Simulation summary

When the third transition state in the aqueous cleavage of the Si-O bond of Si(OH)2F-OH by HF with HCl (3 further explicit waters, etchant at 1 mol/L, its parts already together, associative path; at this point: Si-O breaks) is calculated with B3LYP-D4/C-PCM, the Si–O_LG distance (LG: leaving group) is 2.185 Å and the magnitude of the imaginary frequency ν‡ is 125 cm^-1. We ran B3LYP-D4/C-PCM on the second transition state in the aqueous cleavage of the Si-O bond of Si(OH)2-O in the ring Si(OH)2O(SiH2O)4 (a cluster model of SiO2) by HF2⁻ with NH4⁺ (3 further explicit waters, etchant at 1 mol/L, its parts already together, associative path; at this point: H transfer) and found that its Si–O_LG distance (LG: leaving group) is 1.898 Å and its magnitude of the imaginary frequency ν‡ is 117 cm^-1. When the initial intermediate in aqueous-phase Si–O bond breaking by H₃PO₄ in the Si(OH)₂F–OSiH₃ cluster model of SiO₂ (1 further explicit water, etchant at 1 mol/L, associative path; at this point: adduct) is calculated with B3LYP-D4/C-PCM, the Si–O_LG distance (LG: leaving group) is 1.646 Å. When the SiO₂ model cluster Si(OH)₂F-OSi(OH)₃ at the second intermediate of its silicon–oxygen bond cleavage by H₃PO₄ in aqueous medium (4 further explicit waters, etchant at 1 mol/L, associative path; at this point: adduct) is calculated with B3LYP-D4/C-PCM, the Si–O_LG distance (LG: leaving group) is 2.055 Å.